Computed values

r2SCAN+rVV10 gives Ta2CBi2 in R-3m a ρ_calc of 12.70 g/cm3, a decomposition energy (negative if stable) of 173 meV per atom, an energy of cohesion of 6.11 eV/atom and a total density of states (TDOS) at EF of 0.40 per eV per atom. DFT-r2SCAN gives Y8Pd24B (yttrium palladium boride) in Pm-3m a ρ_calc of 9.80 g/cm3, an energy of cohesion of 5.08 eV/atom and a total density of states (TDOS) at EF of 0.179 per eV per atom. DFT-r2SCAN predicts that 10H-SiC in P3m1 has a ρ_calc of 3.22 g/cm3, a decomposition energy (negative if stable) of -299 meV per atom and an energy of cohesion of 6.44 eV/atom. In experiments on SiC (phase not stated), the density is 3.17 g/cm³ (298 K, synthetic). In experiments on SiC (β (cubic), F-43m), the cohesive energy is 6.34 eV per atom. DFT-PBEsol predicts that monoclinic TiBa2O4 has a ρ_calc of 5.29 g/cm3 and a decomposition energy (negative if stable) of -10 meV per atom. When TiBa2O4 (P21/c) is measured, the density is 5.3 g/cm³ (pycnometric). DFT-r2SCAN predicts that Ta7CuC8 (tantalum copper carbide) in Fm-3m (NSP calculation) has a ρ_calc of 13.37 g/cm3, an energy of cohesion of 7.93 eV/atom and a total density of states (TDOS) at EF of 0.407 per eV per atom. DFT-r2SCAN gives BaMg9Pt2 in I41/amd a ρ_calc of 4.65 g/cm3, a decomposition energy (negative if stable) of 23 meV per atom, an energy of cohesion of 2.82 eV/atom and a total density of states (TDOS) at EF of 0.61 per eV per atom. DFT-r2SCAN predicts that PdAl2O4H in P63/mmc has a ρ_calc of 5.20 g/cm3, a decomposition energy (negative if stable) of 20 meV per atom, an energy of cohesion of 5.46 eV/atom and a total density of states (TDOS) at EF of 0.06 per eV per atom. DFT-r2SCAN gives LiTlBaMgCrO12AsP in P-3 a ρ_calc of 4.84 g/cm3, a decomposition energy (negative if stable) of 73 meV per atom and an energy of cohesion of 4.82 eV/atom. DFT-r2SCAN gives the Ac-Th-Ru compound AcTh3Ru4 in P2_1/m a ρ_calc of 11.95 g/cm3, a decomposition energy (negative if stable) of 43 meV per atom, an energy of cohesion of 6.22 eV/atom and a total density of states (TDOS) at EF of 0.61 per eV per atom. DFT-r2SCAN gives the W-Ir-Tl compound WIr8Tl in Cmmm a ρ_calc of 19.47 g/cm3, an energy of cohesion of 6.74 eV/atom and a total density of states (TDOS) at EF of 0.636 per eV per atom. DFT-r2SCAN gives BaCuScSe3 (barium copper scandium selenide) in Cmcm a ρ_calc of 5.54 g/cm3, a decomposition energy (negative if stable) of -57 meV per atom and an energy of cohesion of 4.66 eV/atom. DFT-r2SCAN predicts that Ba2Ta2O7 (barium tantalum oxide) in Cmcm has a ρ_calc of 7.63 g/cm3, a decomposition energy (negative if stable) of 14 meV per atom and an energy of cohesion of 6.89 eV/atom. r2SCAN+D4 predicts that Sc3Bi2Br2 (scandium bismuth bromide) in R-3m has a ρ_calc of 6.13 g/cm3, a decomposition energy (negative if stable) of 41 meV per atom and a total density of states (TDOS) at EF of 0.38 per eV per atom. DFT-r2SCAN gives cubic BaSi2 a ρ_calc of 4.21 g/cm3, a decomposition energy (negative if stable) of 22 meV per atom and an energy of cohesion of 4.22 eV/atom. Measurements on BaSi2 (orthorhombic BaSi2 type, Pnma) find a density of 3.54 g/cm³. DFT-r2SCAN predicts that Ni7Si16 (nickel silicide) in Fm-3m (NSP calculation) has a ρ_calc of 4.67 g/cm3, an energy of cohesion of 4.92 eV/atom and a total density of states (TDOS) at EF of 0.28 per eV per atom. r2SCAN+rVV10 predicts that Sr3Ge2Si2Te in I-42m has a ρ_calc of 4.29 g/cm3, a decomposition energy (negative if stable) of 62 meV per atom and an energy of cohesion of 4.10 eV/atom. DFT-r2SCAN predicts that AlB3C3 in P6_322 has a ρ_calc of 2.57 g/cm3, a decomposition energy (negative if stable) of 113 meV per atom and an energy of cohesion of 6.45 eV/atom. r2SCAN+rVV10 predicts that Na10H(CH3)(CN2)4 in P-1 has a ρ_calc of 2.07 g/cm3, a decomposition energy (negative if stable) of 36 meV per atom and an energy of cohesion of 4.10 eV/atom. DFT-r2SCAN gives Zr6Ga3Si (zirconium gallium silicide) in Amm2 a ρ_calc of 6.63 g/cm3, a decomposition energy (negative if stable) of -1 meV per atom, an energy of cohesion of 5.44 eV/atom and a total density of states (TDOS) at EF of 0.65 per eV per atom. DFT-r2SCAN gives Lu2Y2Ge3 (lutetium yttrium germanide) in I2_13 a ρ_calc of 7.47 g/cm3, a decomposition energy (negative if stable) of 12 meV per atom, an energy of cohesion of 5.03 eV/atom and a total density of states (TDOS) at EF of 0.07 per eV per atom. DFT-r2SCAN predicts that Ga14Zn7Ge10N32 in Pm has a ρ_calc of 5.98 g/cm3, a decomposition energy (negative if stable) of 17 meV per atom and an energy of cohesion of 4.28 eV/atom. DFT-r2SCAN predicts that CdGe2O5 in Pbam has a ρ_calc of 6.53 g/cm3, a decomposition energy (negative if stable) of 7 meV per atom and an energy of cohesion of 4.58 eV/atom. DFT-r2SCAN gives Mn2GeO6 in P42/mnm a ρ_calc of 5.56 g/cm3, a decomposition energy (negative if stable) of 6 meV per atom and an energy of cohesion of 4.98 eV/atom. DFT-PBEsol gives K2Ni3O7 (potassium nickel oxide) in P-1 a ρ_calc of 4.10 g/cm3 and a decomposition energy (negative if stable) of 31 meV per atom.